When P_S (site 1 of 3) in Al1 Be1 La3 S7 (space group No. 173) (1 out of 28) is calculated with PBEsol, the ΔE_sub is 3.28 eV. We ran HSE06 on a (010)-oriented Cd3 S1 Se2 surface (space group No. 9) (d_slab = 6.4 Å) and found that its calculated bandgap is 2.38 eV. When Pb2 Se1 Sr1 Te2 (space group No. 12) is calculated with HISS, the hole effective mass (harmonic mean over directions) is 0.318 m_e and the ΔE_mix vs. P-3m1 SrPb2Te3 and P-3m1 SrPb2Se3 is 7.016 meV atom⁻¹. When Mn2 Pu1 Si2 (space group No. 139) is calculated with HSE06, the net spin moment is 2.37 μ_B/atom. We ran HSE06 on the (100) surface of Y5SnS4 (space group I4/m) (13.3 Å film) (remark: doubtful) and found that its near-Fermi-level density of states (DOS, window half-width ≈ 0.2 eV) is 0.404 states/eV per atom. We ran PBEsol on the (110) surface of LaY3Ag2 (space group P4/mmm) (10.1 Å film) and found that its vacuum work function is 3.20 eV. When a (11-20)-oriented N1 Ta1 V1 surface (space group No. 156) (d_slab = 6.0 Å) is calculated with r2SCAN, the surface energy γ is 2.98 J/m^2. When Ag1 In1 Mg1 Te3 (space group No. 1) is calculated with evGW0@r2SCAN, the calculated bandgap is 1.29 eV. When a (11-20)-oriented Ba2 Ga2 Sr1 Zn2 surface (space group No. 166) (d_slab = 6.7 Å) is calculated with PET-OMat-S (machine-learned potential), the surface energy γ is 0.48 J/m^2. When Mn2FePdCoNi (space group I4mm) is calculated with r2SCAN+rVV10, the net spin moment is 2.29 μ_B/atom. We ran r2SCAN on a thin (010)-oriented layer of Ba1 Fe1 O5 Sr2 (film thickness ~12 Å, plane indexed on the ordered lattice, S replacing the outermost O atoms) and found that its largest atomic spin magnetic moment is 3.908 μB. When the (100) surface of Tl2ZnSnSe4 (space group I-42m) (8.0 Å film) is calculated with HSE06, the electron affinity (EA) is 4.74 eV. When Al1 Au1 S2 (space group No. 15) is calculated with HSE06, the calculated minimum direct band gap is 2.067 eV. When HgGeTe (space group P3m1) is calculated with r2SCAN+rVV10, the length of lattice vector a is 4.113 angstrom and the c is 5.534 angstrom. When a (110) film of ZrPd2In (about 9 Å thick, with Mg for the outermost In) is calculated with HSE06, the vacuum work function is 3.78 eV. When hexagonal Mn3Ge is calculated with HSE06, the near-Fermi-level density of states (DOS, window half-width ≈ 0.4 eV) is 0.523 states/eV per atom, the spin polarisation near the Fermi level is -49.78 % and the largest atomic spin magnetic moment is 3.991 μB. Measurements on Mn3Ge (P63/mmc) find an ordered moment of 2.4 μB (D0_19, for Mn, 77 K, composition Mn3.4Ge). When S_Te (site 1 of 5) in Cd5 Mg1 Se1 Te5 (space group No. 6) (1 out of 10) is calculated with SCAN+rVV10 (remark: doubtful: it includes the strain energy of another functional's geometry), the ΔE_sub is -0.55 eV. We ran PBEsol on As_S (next to 4 Zn) in Mg1 S3 Zn2 (space group No. 119) (16.7% As substitution) and found that its calculated maximum bandgap in the neighbourhood of the Fermi energy is 1.719 eV and its calculated energy gap between occupied and unoccupied states is 0.000 eV. When Cl substituting for I (site 3 of 4) in I (space group C2) (1 in 24) is calculated with rVV10, the ΔE_sub is -0.22 eV. When manganese aluminum (space group No. 221) is calculated with PBEsol, the calculated bandgap is 0.00 eV. When neutral Vac_Sn in Ca1 Cu1 Sn1 (space group No. 62) (supercell of 24 atoms) is calculated with PBEsol, the near-Fermi-level density of states (DOS, window half-width ≈ 0.4 eV) is 0.444 states/eV per atom. We ran BEEF-vdW on CrNiMo2B2 (space group Pnc2) and found that its near-Fermi-level density of states (DOS, window half-width ≈ 0.4 eV) is 0.712 states/eV per atom. We ran HSE12s on the (100) surface of BaPt3As (space group Cmcm) (12.7 Å film) (remark: doubtful: it includes the strain energy of another functional's geometry) and found that its surface energy γ is 0.83 J/m^2. When perovskite sodium uranate(V) is calculated with HSE06 (remark: doubtful), the calculated maximum bandgap in the neighbourhood of the Fermi energy is 3.424 eV. When Cu3 Ni1 (space group No. 187) is calculated with PBEsol, the net spin moment is 0.00 μ_B/atom. We ran r2SCAN on ordered ZrCuSi0.75Ge0.25As (space group No. 121) and found that its formation energy per atom is -0.68 eV/atom. We ran r2SCAN+rVV10 on Fe_Mn in hexagonal MnCoGe (16.7% Fe substitution) and found that its near-Fermi-level density of states (DOS, window half-width ≈ 0.4 eV) is 0.493 states/eV per atom, its spin polarisation near the Fermi level is -17.25 %, its net spin magnetisation per cell is 25.03 μB and its largest atomic spin magnetic moment is 3.640 μB. When neutral Vac_Sn (site 2 of 8) in C1 Si7 Sn8 (space group No. 1) (32-atom supercell, referenced to the pure elements) is calculated with HSE06 (remark: doubtful: it includes the strain energy of another functional's geometry), the E_f is 1.99 eV. We ran r2SCAN on Ir substituting for Zn in ZnMoO4 (space group P2/c) (1 in 4) and found that its ΔE_sub is 3.37 eV. We ran vdW-DF3-opt1 on the (001) surface of TaNb5Mo6 (space group Immm) (20.3 Å film) (remark: doubtful: it includes the strain energy of another functional's geometry) and found that its surface energy γ is 2.89 J/m^2. We ran SCAN+rVV10 on a (001)-oriented Al1 Au4 surface (space group No. 87) (d_slab = 9.5 Å) and found that its near-Fermi-level density of states (DOS, window half-width ≈ 0.2 eV) is 0.360 states/eV per atom. We ran HISS on an isolated sheet of ordered Sn0.5Ge0.5Se (space group No. 11) (1-layer) and found that its electron affinity (EA) is 3.23 eV.